Q: What does DFT-HSE06 give for bcc elemental rubidium?
A: The DOS within ~0.2 eV of EF is 0.760 states/eV per atom and the Fermi velocity averaged over the Fermi surface is 8.964 10⁵ m/s.